Computed values

PBEsol predicts that ordered Ca2Si0.5Ge0.5O4 in #22 has an E_form of -2.9 eV/atom. r²SCAN+D4 gives ordered Cd0.8Zn0.2S in #160 (remark: doubtful: it includes the strain energy of another functional's geometry) an E_form of -0.9 eV/atom. TPSS predicts that Cs3AgF4 in #71 (remark: doubtful: it includes the strain energy of another functional's geometry) has an E_form of -2.2 eV/atom. LDA predicts that Ag3Au3H4F2 in #8 has an E_form of -0.2 eV/atom. LAK gives MgNiPdAl in I4/mmm (remark: doubtful: it includes the strain energy of another functional's geometry) an E_form of -0.5 eV/atom. WC gives ordered Cd0.5Zn0.5Se0.5Te0.5 in #160 an E_form of -0.4 eV/atom. HSE06 predicts that CuAgCdSiS2Te2 in #5 has an E_form of -0.4 eV/atom. HSE06 predicts that Nb3Zn2 in #139 has an E_form of 0.0 eV/atom. r²SCAN+D3(BJ)-ATM predicts that ZnHgS2 in Pmn21 has an E_form of -0.6 eV/atom. HSE06 gives Ta3MoAsP3 in #38 (remark: doubtful: it includes the strain energy of another functional's geometry) an E_form of -0.9 eV/atom. PBEsol gives CaPtP in #194 an E_form of -1.1 eV/atom. BEEF-vdW predicts that TiAg2 in P6/mmm has an E_form of 0.2 eV/atom. PBEsol gives GaAl3InBAs6 in #8 an E_form of -0.2 eV/atom. r²SCAN gives ordered Y2Se1.5S1.5 in #26 an E_form of -2.3 eV/atom. r²SCAN predicts that ScMo2Al4 in I4/mmm has an E_form of -0.4 eV/atom. PET-OMat-S (machine-learned potential) gives CsRhSe2 in #164 an E_form of -0.7 eV/atom. r²SCAN gives Fe2Ni2Ga in R-3m an E_form of -0.2 eV/atom. r²SCAN predicts that SnO2 in #72 has an E_form of -1.5 eV/atom. Experimentally, SnO2 (rutile, P42/mnm) has a formation enthalpy of -138.8 kcal/mol. vdW-DF3-opt2 gives PtSe2Br6 in #2 an E_form of -0.4 eV/atom. HSE06 gives ZrTi5Sn2 in I4/mmm an E_form of -0.3 eV/atom. PET-MAD-S 1.6 (machine-learned potential) gives MgRh6Si4 in #187 an E_form of -0.8 eV/atom. LDA predicts that K2TeO4 in #139 has an E_form of -1.8 eV/atom. LDA predicts that SrGeS2 in R-3m (remark: doubtful: it includes the strain energy of another functional's geometry) has an E_form of -1.2 eV/atom. PBEsol gives MgZn2O3 in #157 an E_form of -1.9 eV/atom.